## triclinic C8H12FNO4S [P-1]
r2SCAN+rVV10 results
B/G: 2.47
speed of longitudinal sound waves: 3.56 km s⁻¹
shear wave velocity: 1.83 km s⁻¹
mean acoustic wave velocity: 2.05 km s⁻¹
TD: 295 K
minimum lattice thermal conductivity κ_min: 0.94 W/m·K

## triclinic ordered FeTe0.75Se0.25 [P1]
r2SCAN+rVV10 results
B/G: 1.32
speed of longitudinal sound waves: 2.80 km s⁻¹
shear wave velocity: 1.72 km s⁻¹
mean acoustic wave velocity: 1.89 km s⁻¹
TD: 196 K
minimum lattice thermal conductivity κ_min: 0.42 W/m·K

## orthorhombic LaPO [Cmcm]
r2SCAN results
remark: metallic, and in good metals electrons carry most of the heat
B/G: 1.82
speed of longitudinal sound waves: 5.06 km s⁻¹
shear wave velocity: 2.85 km s⁻¹
mean acoustic wave velocity: 3.17 km s⁻¹
TD: 353 K
minimum lattice thermal conductivity κ_min: 0.84 W/m·K

## monoclinic Au3Ca2Si [Cm]
r2SCAN results
remark: metallic, and in good metals electrons carry most of the heat
B/G: 2.43
speed of longitudinal sound waves: 3.63 km s⁻¹
shear wave velocity: 1.87 km s⁻¹
mean acoustic wave velocity: 2.09 km s⁻¹
TD: 225 K
minimum lattice thermal conductivity κ_min: 0.53 W/m·K

## monoclinic CrMgBaF7 [P2_1/c]
r2SCAN+U results
B/G: 1.87
speed of longitudinal sound waves: 4.97 km s⁻¹
shear wave velocity: 2.78 km s⁻¹
mean acoustic wave velocity: 3.09 km s⁻¹
TD: 392 K
minimum lattice thermal conductivity κ_min: 1.1 W/m·K

## SrPd6As2 [P4/mmm]
r2SCAN results
remark: metallic, and in good metals electrons carry most of the heat
B/G: 3.42
speed of longitudinal sound waves: 3.49 km s⁻¹
shear wave velocity: 1.60 km s⁻¹
mean acoustic wave velocity: 1.80 km s⁻¹
TD: 206 K
minimum lattice thermal conductivity κ_min: 0.55 W/m·K

## VMoSi [P-62m]
r2SCAN results
remark: metallic, and in good metals electrons carry most of the heat
B/G: 2.11
speed of longitudinal sound waves: 7.28 km s⁻¹
shear wave velocity: 3.93 km s⁻¹
mean acoustic wave velocity: 4.38 km s⁻¹
TD: 546 K
minimum lattice thermal conductivity κ_min: 1.5 W/m·K

## orthorhombic GaBF4 [Pnma]
r2SCAN results
B/G: 1.91
speed of longitudinal sound waves: 2.63 km s⁻¹
shear wave velocity: 1.46 km s⁻¹
mean acoustic wave velocity: 1.63 km s⁻¹
TD: 201 K
minimum lattice thermal conductivity κ_min: 0.53 W/m·K

## trigonal La3SbSe2 [P-3m1]
r2SCAN+rVV10 results
remark: metallic, and in good metals electrons carry most of the heat
B/G: 1.89
speed of longitudinal sound waves: 4.28 km s⁻¹
shear wave velocity: 2.39 km s⁻¹
mean acoustic wave velocity: 2.66 km s⁻¹
TD: 254 K
minimum lattice thermal conductivity κ_min: 0.52 W/m·K

## Y3Ni4Sn2Si2 [Immm]
r2SCAN results
remark: metallic, and in good metals electrons carry most of the heat
B/G: 1.98
speed of longitudinal sound waves: 5.30 km s⁻¹
shear wave velocity: 2.91 km s⁻¹
mean acoustic wave velocity: 3.25 km s⁻¹
TD: 370 K
minimum lattice thermal conductivity κ_min: 0.91 W/m·K

## monoclinic MoSc2 [C2/m]
r2SCAN results
remark: metallic, and in good metals electrons carry most of the heat
B/G: 1.88
speed of longitudinal sound waves: 5.33 km s⁻¹
shear wave velocity: 2.97 km s⁻¹
mean acoustic wave velocity: 3.31 km s⁻¹
TD: 356 K
minimum lattice thermal conductivity κ_min: 0.82 W/m·K

## beta-Ni2As2O7
r2SCAN+U results
B/G: 2.43
speed of longitudinal sound waves: 6.48 km s⁻¹
shear wave velocity: 3.34 km s⁻¹
mean acoustic wave velocity: 3.74 km s⁻¹
TD: 492 K
minimum lattice thermal conductivity κ_min: 1.4 W/m·K

## K2SnCl6 [P21/c]
r2SCAN+rVV10 results
B/G: 2.51
speed of longitudinal sound waves: 3.01 km s⁻¹
shear wave velocity: 1.54 km s⁻¹
mean acoustic wave velocity: 1.72 km s⁻¹
TD: 171 K
minimum lattice thermal conductivity κ_min: 0.38 W/m·K

## monoclinic Ti2RhTe4 [C2/m]
r2SCAN results
remark: metallic, and in good metals electrons carry most of the heat
B/G: 1.71
speed of longitudinal sound waves: 4.08 km s⁻¹
shear wave velocity: 2.34 km s⁻¹
mean acoustic wave velocity: 2.60 km s⁻¹
TD: 270 K
minimum lattice thermal conductivity κ_min: 0.59 W/m·K

## monoclinic PuRbP2S7 [P2_1/c]
r2SCAN results
B/G: 1.90
speed of longitudinal sound waves: 3.20 km s⁻¹
shear wave velocity: 1.78 km s⁻¹
mean acoustic wave velocity: 1.98 km s⁻¹
TD: 199 K
minimum lattice thermal conductivity κ_min: 0.43 W/m·K

## rhombohedral Pt7Pd2Ca2Sr [R-3m]
r2SCAN results
remark: metallic, and in good metals electrons carry most of the heat
B/G: 2.38
speed of longitudinal sound waves: 4.28 km s⁻¹
shear wave velocity: 2.22 km s⁻¹
mean acoustic wave velocity: 2.48 km s⁻¹
TD: 279 K
minimum lattice thermal conductivity κ_min: 0.69 W/m·K

## rhombohedral Ti3TeS8 [R-3m]
r2SCAN+rVV10 results
B/G: 1.73
speed of longitudinal sound waves: 4.40 km s⁻¹
shear wave velocity: 2.52 km s⁻¹
mean acoustic wave velocity: 2.80 km s⁻¹
TD: 300 K
minimum lattice thermal conductivity κ_min: 0.68 W/m·K

## orthorhombic Al2Mo [Cmcm]
r2SCAN results
remark: metallic, and in good metals electrons carry most of the heat
B/G: 1.45
speed of longitudinal sound waves: 7.39 km s⁻¹
shear wave velocity: 4.43 km s⁻¹
mean acoustic wave velocity: 4.90 km s⁻¹
TD: 592 K
minimum lattice thermal conductivity κ_min: 1.5 W/m·K

## tetragonal PdMgY2 [P4/mmm]
r2SCAN results
remark: metallic, and in good metals electrons carry most of the heat
B/G: 2.18
speed of longitudinal sound waves: 4.25 km s⁻¹
shear wave velocity: 2.27 km s⁻¹
mean acoustic wave velocity: 2.53 km s⁻¹
TD: 260 K
minimum lattice thermal conductivity κ_min: 0.58 W/m·K

## Au3O2(CO3)2 [P21/c]
r2SCAN results
B/G: 2.78
speed of longitudinal sound waves: 3.38 km s⁻¹
shear wave velocity: 1.67 km s⁻¹
mean acoustic wave velocity: 1.87 km s⁻¹
TD: 233 K
minimum lattice thermal conductivity κ_min: 0.65 W/m·K

## monoclinic Al7Pd4Y3 [C2/m]
r2SCAN results
remark: metallic, and in good metals electrons carry most of the heat
B/G: 2.40
speed of longitudinal sound waves: 5.44 km s⁻¹
shear wave velocity: 2.82 km s⁻¹
mean acoustic wave velocity: 3.15 km s⁻¹
TD: 356 K
minimum lattice thermal conductivity κ_min: 0.89 W/m·K

## cubic Cr4MnCuS8 [F-43m]
r2SCAN results
remark: metallic, and in good metals electrons carry most of the heat
B/G: 2.68
speed of longitudinal sound waves: 5.97 km s⁻¹
shear wave velocity: 2.98 km s⁻¹
mean acoustic wave velocity: 3.34 km s⁻¹
TD: 382 K
minimum lattice thermal conductivity κ_min: 0.98 W/m·K

## monoclinic PdFe2Zr8 [C2/m]
r2SCAN results
remark: metallic, and in good metals electrons carry most of the heat
B/G: 2.85
speed of longitudinal sound waves: 4.64 km s⁻¹
shear wave velocity: 2.27 km s⁻¹
mean acoustic wave velocity: 2.55 km s⁻¹
TD: 279 K
minimum lattice thermal conductivity κ_min: 0.69 W/m·K

## tetragonal Ag2RuY2 [I4/mmm]
r2SCAN results
remark: metallic, and in good metals electrons carry most of the heat
B/G: 2.30
speed of longitudinal sound waves: 4.35 km s⁻¹
shear wave velocity: 2.28 km s⁻¹
mean acoustic wave velocity: 2.55 km s⁻¹
TD: 277 K
minimum lattice thermal conductivity κ_min: 0.66 W/m·K